amorphous multicomponent oxide with In, Ga and Zn cations in a mole ratio of 3:2:1, Ga atom (with a share of the trapped electrons; neighbours O at 1.89, 1.90 and 1.93 Å; nearest metal Zn at 2.53 Å; 1.65 Å from the defect) at an O vacancy (charge 0; the missing O was bonded to 1 In, 1 Ga and 1 Zn; nearest metals Zn at 1.5 Å, Ga at 1.7 Å, In at 2.5 Å, In at 3.1 Å and Ga at 3.4 Å) by HSE06 ΔSCF on r2SCAN geometries (remark: not checked against measurements; a learned potential made the glass) → E<sub>B</sub>(Ga 2p) − ⟨E<sub>B</sub>(Ga 2p, defect-free film)⟩ -0.56 eV
HBr-covered tetragonal SrTiO<sub>3</sub>(001), SrO-terminated, at 9.9 HBr per nm², starting from the bare surface, reaction HBr(g) → HBr(surface, split or whole), lateral cell area of 1.21 nm² by rev-vdW-DF2//r2SCAN+rVV10 (remark: not checked against measurements; a lower structure may exist; a rebuilt layer, which a real surface needn't reach) → mean energy of reaction for building up this coverage from zero -1.66 eV, mean ΔE<sub>rxn</sub> from 7.4 nm⁻² up to this coverage -1.17 eV
molybdenum carbide MoC (P-6m2), silicon hopping between interstitial positions by r²SCAN → net Bader charge of the Si atom in the transition state 0.98 e, transition-state silicon magnetic moment 0 μ_B, saddle-point relaxation volume 13.7 Å³, nearest silicon-carbon distance at the transition state 2.03 angstrom, nearest silicon-molybdenum distance at the transition state 2.23 angstrom
dissociation of adsorbed WOF<sub>4</sub> into adsorbed WOF<sub>3</sub> and F on O-covered, Si-terminated tetragonal WSi<sub>2</sub>(112) (12.1 O nm⁻²), simulation cell of 1.24 nm² in the surface plane by optB88-vdW//rev-vdW-DF2 (remark: the same calculation in rev-vdW-DF2 missed its lab check on clean surfaces' barriers; the surface itself rearranges; the layer rearranges into a higher form than its reference, and a lower one may exist; the barrier may be too high, as the path starts above the reactants' lowest state; may include a further rebuilding of the surface; DFT didn't follow the whole path; an earlier saddle may be higher) → E<sub>a</sub>,rev (from separately adsorbed products) 1.74 eV